tetragonal Zr₆CB₅ (P4/mmm, no. 123) was studied in HISS, where its calculated energy gap equals 0.0 eV.
orthorhombic IrBiTe (Pca2₁, no. 29) was studied in HSE06, where its calculated energy gap equals 0.8 eV.
Within revM06, LaYO3 (P-3m1) (at 7.5 GPa) is found to have a calculated energy gap of 7.3 eV.
Within HISS, hexagonal BaAu (P6₃/mmc, no. 194) (cell parameters taken from BaIr) is found to have a calculated energy gap of 0.0 eV.
Within HSE06, tetragonal NiInCu₂ (I4̄m2, no. 119) is found to have a calculated energy gap of 0.0 eV.
MgZnTe2 (Pmc21) (+2.4% biaxial strain in the (100) plane, other dimensions held) was studied in OFR2, where its calculated energy gap equals 1.7 eV.
Within GGA-PBEsol, tetragonal Al₄SnAs₂Se (I4̄2m, no. 121) is found to have a calculated energy gap of 0.8 eV.
Within HSE06, tetragonal NiRhAl₂ (P4/mmm, no. 123) is found to have a calculated energy gap of 0.0 eV.
Within r²SCAN, monoclinic MoOBr₂I₂ (C2/m, no. 12) is found to have a calculated energy gap of 0.0 eV.
Within LDA, cubic Ir₄Mg₃In₅ (P4̄3m, no. 215) is found to have a calculated energy gap of 0.0 eV.
tetragonal SiBr₄ (I4̄2m, no. 121) (at 4 gigapascals) was studied in DD-RSH-CAM, where its calculated energy gap equals 6.3 eV.
Within HSE12, tetragonal Zr₃V₃C₅N (P4/mmm, no. 123) (cell parameters taken from Ti₃V₃C₅N) is found to have a calculated energy gap of 0.0 eV.
tetragonal IrPt (P4/nmm, no. 129) was studied in HSE06, where its calculated energy gap equals 0.0 eV.
Within GAM, orthorhombic PbPdPt₂O₆ (Cmmm, no. 65) is found to have a calculated energy gap of 0.0 eV.
rhombohedral In₃Ga₅P₂As₆ (R3m, no. 160) (strained +3.6% in shear between [11̄00] and [0001]) was studied in GW (G0W0@r2SCAN), where its calculated energy gap equals 0.8 eV.
Within LDA, 2H-CuAlO₂ (P6₃/mmc, no. 194) (-3% axial strain in the [11̄00] direction) is found to have a calculated energy gap of 2.1 eV.